Task: estimate the r2SCAN meta-GGA result for RbSrSi2NH6F22 (P1, no. 1).
Answer: density 2.60 g/cm^3, decomposition energy (negative if stable) 12 meV/atom and atomization energy per atom 3.84 eV atom⁻¹

Q: What does r2SCAN meta-GGA give for ZrWB4 (Cmmm, no. 65)?
A: The density is 8.88 g/cm^3, the atomization energy per atom is 6.96 eV atom⁻¹ and the electronic density of states at the Fermi level N(EF) is 0.231 per eV per atom.

Q: What does r2SCAN+rVV10 give for NiSb2Te5 (P1)?
A: The density is 6.49 g/cm^3, the decomposition energy (negative if stable) is 25 meV/atom, the atomization energy per atom is 3.02 eV atom⁻¹ and the electronic density of states at the Fermi level N(EF) is 0.26 per eV per atom.

Q: What does r2SCAN+rVV10 give for OsSb2O7 (Pnma)?
A: The density is 8.04 g/cm^3, the decomposition energy (negative if stable) is 17 meV/atom and the atomization energy per atom is 4.78 eV atom⁻¹.

Q: What does r2SCAN meta-GGA give for Y3B2 (P-6m2, no. 187)?
A: The density is 4.78 g/cm^3, the decomposition energy (negative if stable) is 59 meV/atom, the atomization energy per atom is 5.27 eV atom⁻¹ and the electronic density of states at the Fermi level N(EF) is 0.59 per eV per atom.

Task: estimate the r2SCAN+U result for NiZr2O5 (P2_1/c, no. 14).
Answer: density 6.00 g/cm^3

Q: What does r2SCAN meta-GGA give for Mn4Ni3CuAs4 (P-43m, no. 215)?
A: The density is 6.96 g/cm^3, the atomization energy per atom is 3.88 eV atom⁻¹ and the electronic density of states at the Fermi level N(EF) is 0.20 per eV per atom.

Task: estimate the r2SCAN+rVV10 result for Si2Sb2Te (Cmc2_1, no. 36).
Answer: density 4.83 g/cm^3, decomposition energy (negative if stable) 176 meV/atom and atomization energy per atom 3.42 eV atom⁻¹